{"formula": "a-Si3N4 slab terminated by NH2 (4.3 nm⁻²) and NH (4.3 nm⁻²)", "case": "(benzene)(1,3-cyclohexadiene)ruthenium adsorbed on a full inhibitor layer of acetylacetone (enol) (bound by Hacac + NH2* → C5H7O2* + NH3; 3.4 per nm²), lateral cell area 1.16 nm², under 10 Pa of gas", "xc": "transition-state theory on r2SCAN+rVV10", "remark": "not checked against measurements; one patch of a glass that a learned potential made; the slab has a lower form; with estimated vibrations", "log10 of the equilibrium fractional coverage of the molecular (non-dissociated) precursor state at 250 °C, ignoring its reactions": -8.9}
{"formula": "amorphous SiO2 with 4.1 OH per 100 Å² of surface", "case": "bis(ethylcyclopentadienyl)ruthenium adsorbed on a full inhibitor layer of acetylacetone (enol) (bound by Hacac → C5H7O2* + H*; 0.7 per nm²), lateral cell area 1.45 nm², under 10 Pa of gas", "xc": "transition-state theory on r2SCAN+rVV10", "remark": "not checked against measurements; one patch of a glass that a learned potential made; the slab has a lower form; with estimated vibrations", "log10 of the equilibrium fractional coverage of the molecular (non-dissociated) precursor state at 250 °C, ignoring its reactions": -5.0}
{"formula": "W(110) (clean surface)", "case": "(diisopropylamino)silane adsorbed on a full inhibitor layer of butanethiol (bound by BuSH → C4H9* + S* + ½ H2; 2.7 per nm²), less one molecule per cell,, lateral cell area 1.48 nm², under 10 Pa of gas", "xc": "transition-state theory on rev-vdW-DF2//r2SCAN+rVV10", "remark": "not checked against measurements; with estimated vibrations", "log10 of the equilibrium fractional coverage of the molecular (non-dissociated) precursor state at 250 °C, ignoring its reactions": 0.0}
{"formula": "HfO2(-111) (monoclinic, chlorinated, terminal Cl 2.3/nm², bridging Cl 6.9/nm²)", "case": "bis(ethylcyclopentadienyl)ruthenium adsorbed, lateral cell area 1.31 nm², under 10 Pa of gas", "xc": "transition-state theory on r2SCAN+rVV10", "remark": "not checked against measurements; includes the strain of a crowded layer", "log10 of the equilibrium fractional coverage of the molecular (non-dissociated) precursor state at 250 °C, ignoring its reactions": -7.4}